- chlorine-functionalized SiO2(101) in the α-cristobalite phase with 4.9 Cl per nm², reaction Ru(tmm)(CO)3 → Ru(tmm)(CO)2* + CO (Ru(tmm)(CO)3 = tricarbonyl(trimethylenemethane)ruthenium), 10 Pa gas pressure, 1.63 nm² cell: transition-state theory on optB88-vdW//r²SCAN+rVV10 (remark: r2SCAN+rVV10 missed its lab check on sticking probabilities) Arrhenius activation energy E_a with the adsorbed state as initial state, T = 250 °C 1.72 eV, lg(k/s⁻¹) for the reaction starting from the adsorbed state, 250 °C -2.3, log10 k_r (reverse reaction, k_r in s⁻¹) at 250 °C 10.6, log10 of the reaction probability per impingement at T = 250 °C -14.8
- NH2/NH-terminated amorphous Si3N4 (4.3 NH2/nm², 4.3 NH/nm²), reaction Ru(dmbd)(CO)3 → RuC9H10O3(NH2)* (in which the surface's Si-N bond parts, with what it took from the surface in brackets; Ru(dmbd)(CO)3 = tricarbonyl(2,3-dimethylbutadiene)ruthenium) at a full inhibitor layer of acetic acid (bound by AcOH + NH2* → C2H3O2* + NH3; 4.3 per nm²), 10 Pa gas pressure, 1.16 nm² cell: transition-state theory on rev-vdW-DF2//r²SCAN+rVV10 (remark: not checked against measurements; its edge-sharing tetrahedra may be unusually reactive; one patch of a glass that a learned potential made; the slab has a lower form; with estimated vibrations) Arrhenius activation energy E_a with the adsorbed state as initial state, T = 250 °C 1.68 eV, lg(k/s⁻¹) for the reaction starting from the adsorbed state, 250 °C -5.1, log10 k_r (reverse reaction, k_r in s⁻¹) at 250 °C -1.3, log10 of the reaction probability per impingement at T = 250 °C -18.8